Calculated properties

| compound | space group | system | functional | remark | mean electron mass [electron masses] |
|---|---|---|---|---|---|
| ZnTlGaO4 | R3m | under 1.5 GPa | WC | - | 0.13 |
| Ca3BN2Br3 | R32 | (0001) plane strained biaxially by +1% | PBEsol | - | 0.38 |
| BaSrHf2O6 | P4/mmm | - | r2SCAN | - | 0.47 |
| Sr2HfSnO6 | Fm-3m | - | optB88-vdW | - | 0.35 |
| Fe3GaO6 | R3 | - | PBEsol | doubtful | 2.91 |
| CdSnSiGeO7 | P1 | +2.4% strain along the [010] axis, no transverse cell relaxation | PBEsol | - | 0.29 |
| PbAu2O4 | I4_1/a | - | PBEsol | doubtful: the gap is so narrow that the bands may be inverted | 1.07 |
| GeSiN2O | P2_1 | +3% equibiaxial strain in (100), other strain components zero | PBEsol | - | 0.45 |
| Sc2GaAlO6 | R3 | +3% biaxial strain in the (0001) plane, other dimensions held | PBEsol | doubtful | 2.15 |
| BaSrTi2O6 | Amm2 | (010) plane strained biaxially by -0.5% | PBEsol | - | 0.62 |
| Sc2InAlO6 | Cm | on the lattice of Sc2GaAlO6 | PBE | - | 0.42 |
| MgCdSn2O6 | R3 | - | MS2 | - | 0.22 |
| GeSSe | Pc | - | PBE+D3(BJ) | - | 0.64 |
| RbHg2BO3F2 | R32 | - | PBE | - | 0.50 |
| YLuTa2O8 | P2 | -1.2% biaxial strain in the (010) plane | r2SCAN | - | 1.81 |
| Hf2Zr3O10 | I4/mmm | +2% biaxial strain in the (001) plane | PBEsol | - | 0.80 |
| monoclinic LiBO2 | - | (001) plane strained biaxially by -0.5% | r2SCAN | - | 0.63 |
| InAl3PAs3 | Pm | -1.6% uniaxial strain along [001] | LDA | - | 0.27 |
| Sn2SSe | Amm2 | - | rev-vdW-DF2 | - | 0.20 |
| HfSnO4 | P2_1/m | - | PBE | - | 0.38 |
| ScSbSeTe2 | P2_1/m | - | PBE+D3(BJ) | - | 0.74 |
| Cu3BrI2 | Cm | Cm ordering | PBE | - | 0.15 |
| ZnSnO3 | R3c | - | LDA | - | 0.17 |
| InSe | - | sheet | PBEsol | - | 0.35 |
| monoclinic HfO2 | - | - | optB86b-vdW | - | 1.44 |
| B2NP | P-6m2 | - | rev-vdW-DF2 | - | 0.29 |
| InScN2 | Pna2_1 | - | PBEsol | - | 0.49 |
| CaCO3 | Pnma | (001) plane strained biaxially by +0.8% | PBE | - | 1.43 |
| cubic CsSnBr3 | Pm-3m | +1% biaxial strain in the (110) plane, other dimensions held | GLLB-SC | - | 0.18 |
| KLiTa2O6 | C2 | (010) plane strained biaxially by +1% | LDA | - | 1.98 |
| MgZnW2O8 | P2 | +2% biaxial strain in the (001) plane | PBEsol | - | 1.43 |
| MoWS4 | C2/m | +1% equibiaxial strain in (100), other strain components zero | GFN1-xTB (tight binding) | - | 0.76 |